4H-carborundum, substitutional Cr on the Si site, 4H, Si(k) site, q = -1, S = 3/2, approx. Cs symmetry; PBEsol on HSE06 geometries; spin population summed over all C atoms: 0.12 electrons; spin population summed over all Cr atoms: 2.53 electrons; spin population summed over all Si atoms: 0.35 electrons